Calculated properties

r2SCAN predicts that a neutral missing Sc atom in intermetallic MgScRh4 in F-43m, cubic (pure-element reservoirs, 24-atom supercell) (remark: doubtful: it includes the strain energy of another functional's geometry) has a defect formation energy of 4.56 eV.
vdW-DF3-opt1 gives a neutral Pd vacancy (next to 8 Pd and 4 Ta) in TaPd6Bi in P4/mmm (32-atom cell, from the pure elements) (remark: doubtful: it includes the strain energy of another functional's geometry) a defect formation energy of 1.99 eV.
HSE06 gives a (010)-oriented Sn2Pb3SeTe4 surface in Imm2, orthorhombic (12.6 Å thick layer) a mean distance to the nearest neighbour of 2.964 Å, a distance between the film's outermost nuclei of 10.16 Å and a shortest distance between two atoms of 2.847 Å.
r2SCAN gives alpha-titanium(III) oxide a density of states within about 0.4 eV of the Fermi level of 0.544 states/eV per atom.
MACE-MPA-0 (machine-learned potential) predicts that a neutral missing Au atom in intermetallic Ca2AuAg in Fm-3m, cubic (pure-element reservoirs, 32-atom supercell) has a defect formation energy of 1.72 eV.
r²SCAN+rVV10 gives intermetallic NiSn3 in P63/m, hexagonal a density of states within about 0.2 eV of the Fermi level of 0.360 states/eV per atom.
LDA predicts that a neutral Hf-on-Rh antisite defect in Al2Cu2NiRhHf2 in P-4m2, tetragonal (pure-element reservoirs, 32-atom supercell) (remark: doubtful: it includes the strain energy of another functional's geometry) has a defect formation energy of 3.29 eV.
PBEsol predicts that a neutral S vacancy (next to 1 Bi and 5 Sr) in Sr3BiS4 in I4/mmm (32-atom cell) has a density of states within about 0.4 eV of the Fermi level of 0.277 states/eV per atom.